- a-Zr4Cu: DFT (r2SCAN) (remark: a learned potential made the glass) harmonic cV at 100 K 0.213 J g⁻¹ K⁻¹, harmonic cV at 150 K 0.251 J g⁻¹ K⁻¹, harmonic cV at 200 K 0.267 J g⁻¹ K⁻¹, harmonic cV at 250 K 0.275 J g⁻¹ K⁻¹, harmonic cV at room temperature 0.280 J g⁻¹ K⁻¹, harmonic cV at 400 K 0.285 J g⁻¹ K⁻¹
- melt-quenched amorphous Si0.577N0.423:H (48 at.% H, density 2.353 g/cm³): r2SCAN+rVV10 (remark: a learned potential made the glass; the glass is under strong stress) harmonic cV at 100 K 0.248 J g⁻¹ K⁻¹, harmonic cV at 150 K 0.421 J g⁻¹ K⁻¹, harmonic cV at 200 K 0.588 J g⁻¹ K⁻¹, harmonic cV at 250 K 0.749 J g⁻¹ K⁻¹, harmonic cV at room temperature 0.896 J g⁻¹ K⁻¹, harmonic cV at 400 K 1.14 J g⁻¹ K⁻¹
- melt-quenched amorphous SiC6.5N0.833 (density 2.851 g/cm³): r2SCAN+rVV10 (remark: a learned potential made the glass; the alloy has partly unmixed) harmonic cV at 100 K 0.118 J g⁻¹ K⁻¹, harmonic cV at 150 K 0.258 J g⁻¹ K⁻¹, harmonic cV at 200 K 0.414 J g⁻¹ K⁻¹, harmonic cV at 250 K 0.567 J g⁻¹ K⁻¹, harmonic cV at room temperature 0.711 J g⁻¹ K⁻¹, harmonic cV at 400 K 0.954 J g⁻¹ K⁻¹
- amorphous As45Se38S17: r2SCAN+rVV10 (remark: a learned potential made the glass) harmonic cV at 500 K 0.352 J g⁻¹ K⁻¹, harmonic cV at 600 K 0.354 J g⁻¹ K⁻¹